| Crystal | Space group | Theory | Energy of mixing ΔE_mix (reference states: Ga4Sb3P and Al4Sb3P, both in space group P-43m) [meV per atom] |
|---|---|---|---|
| Al2Ga2Sb3P | Cmm2, #35 | rev-vdW-DF2 | 3.542 |